Simulation summary

Crystal	Space group	Case	Method	Remark	Result
monoclinic ZrO2	P21/c	C on O's site next to Hf on Zr's site, charge -1, spin 1/2, on the O site with 4 Zr at a mean 2.21 Å, about C1 symmetry, nucleus: O with 1 Hf at 2.15 Å and 3 Zr at 2.19 to 2.26 Å, 2.69 Å from the atom with the most spin	HSE	this charge is never the stable one	l = 1 component of the spin population in the atom's PAW sphere 0.021 electrons
the reaction WBr5(g) + 5/2 H2O(g) → W(s) + 5/4 O2(g) + 5 HBr(g)	-	-	r2SCAN+rVV10//rev-vdW-DF2	this method missed its lab check, putting depositions too far uphill	reaction energy from total electronic energies 7.20 eV; reaction Gibbs energy at 200 °C with all gaseous species at partial pressures of 1 bar 5.00 eV; reaction Gibbs energy at 300 °C with all gaseous species at partial pressures of 1 bar 4.65 eV; reaction Gibbs energy at 400 °C with all gaseous species at partial pressures of 1 bar 4.30 eV